hydrogenated amorphous silicon carbon nitride (SiCN:H) with 39 at.% H (model composition Si36N22C28H54), reaction Si-C + HBr → Si-Br + H-C of one molecule with one Si-C bond, at one 1.89 Å bond picked as typical, with the attacked Si bonded to 3 N and 1 C, and the leaving C to 2 H and 2 Si at angles of 107°, 110° and 115° to the bond; PBE0-D3(BJ) on r²SCAN+rVV10 geometries (remark: the glass is a bond-switching model; the molecule splits at another bond first); calculated supercell band gap at Γ in the product state: 5.13 eV
borosilicate glass (Si30B8O72 model, Si:B = 15:4), reaction B-O + HF → B-F + H-O of one molecule with one B-O bond, at one 1.37 Å bond picked for a low transition state, with the attacked B bonded to 3 O, and the leaving O to 1 B and 1 Si at an angle of 124° to the bond; PBE0-D3(BJ) on r²SCAN+rVV10 geometries (remark: the glass is a bond-switching model); calculated Γ-point band gap of the cell before the molecule is introduced: 8.24 eV; calculated Γ–Γ gap of the periodic cell at the reactant-complex geometry: 8.21 eV; calculated Eg (Γ point, TS): 8.27 eV; calculated supercell band gap at Γ in the product state: 8.31 eV
amorphous SiBCN with 8% H (modelled as Si28B24N54C8H10), reaction B-N + H2 → B-H + H-N of one molecule with one B-N bond, at one 1.46 Å bond picked as typical, with the attacked B bonded to 2 N and 1 C, and the leaving N to 2 B and 1 Si at angles of 113° and 137° to the bond; r²SCAN+rVV10 (remark: the glass is a bond-switching model; this glass's gap and easiest reactions may be those of defects); calculated Γ-point band gap of the cell before the molecule is introduced: 2.74 eV; calculated Γ–Γ gap of the periodic cell at the reactant-complex geometry: 2.73 eV; calculated Eg (Γ point, TS): 2.71 eV; calculated supercell band gap at Γ in the product state: 2.71 eV
La2Si2O7 in the amorphous state, reaction La-O + H2O → La-OH + H-O of one molecule with one La-O bond, at one 2.64 Å bond picked as typical, with the attacked La bonded to 8 O, and the leaving O to 1 Si and 3 La at angles of 94°, 98° and 113° to the bond; PBE0-D3(BJ) on r²SCAN+rVV10 geometries (remark: a learned potential made the glass; the attacked bond doesn't fully break); calculated supercell band gap at Γ in the product state: 6.90 eV